Calculated properties

bare TiN(100), RuO4 adsorbed on a full inhibitor layer of 1-hexyne (bound by BuCCH → C6H9* + ½ H2; 5.6 per nm²), 1.78 nm² cell by r²SCAN+rVV10 (remark: not checked against measurements; it binds more strongly between the inhibitors; its electronic state is in doubt; the adsorbed precursor is ionized, so this holds only at about one per cell) → ΔE_ads for the molecularly adsorbed state (negative = stable) -0.82 eV
amorphous HfO2 with 6.7 OH per nm², diethylzinc adsorbed, 1.19 nm² cell by HSE06-D3(BJ)//r²SCAN+rVV10 (remark: not checked against measurements; one patch of a glass that a learned potential made) → ΔE_ads for the molecularly adsorbed state (negative = stable) -1.16 eV
bare W(110), tetrakis(dimethylamido)hafnium adsorbed on a full inhibitor layer of hexanethiol (bound by HexSH → C6H13S* + ½ H2; 6.1 per nm²), 1.48 nm² cell by optB88-vdW//r²SCAN+rVV10 (remark: not checked against measurements) → ΔE_ads for the molecularly adsorbed state (negative = stable) -0.71 eV
methylated amorphous SiO2 (a model of SiOCH), with 2.8 Si-CH3 and 1.4 OH per nm², dicobalt hexacarbonyl tert-butylacetylene adsorbed, 1.45 nm² cell by ωB97M-V//r²SCAN+rVV10 (remark: not checked against measurements; its electronic state is in doubt; one patch of a glass that a learned potential made; the slab may have a lower form) → ΔE_ads for the molecularly adsorbed state (negative = stable) -0.82 eV
clean ruthenium (0001) surface, HfCl4 adsorbed on a full inhibitor layer of butylsilane (bound by SiH3(nBu) → SiC4H10* + H2; 6.3 per nm²), supercell area of 1.57 nm² by optB88-vdW//r²SCAN+rVV10 (remark: not checked against measurements; the reference layer relaxed to a lower form) → ΔE_ads for the molecularly adsorbed state (negative = stable) -0.47 eV
clean copper (111) surface, Co(CO)3(NO) adsorbed on a full inhibitor layer of butanethiol (bound by BuSH → C4H9S* + ½ H2; 6.1 per nm²), less one molecule per cell,, supercell area of 1.48 nm² by rev-vdW-DF2//r²SCAN+rVV10 (remark: not checked against measurements) → ΔE_ads for the molecularly adsorbed state (negative = stable) -0.41 eV
amorphous Al2O3 with 7.2 OH per nm², H2 adsorbed on a full inhibitor layer of trimethoxy(phenyl)silane (bound by SiPh(OMe)3 + H* → SiC8H11O2* + CH4O; 1.8 per nm²), 1.11 nm² cell by r²SCAN+rVV10 (remark: this method missed its lab check on layers' densities and losses; one patch of a glass that a learned potential made; the slab has a lower form) → ΔE_ads for the molecularly adsorbed state (negative = stable) -0.08 eV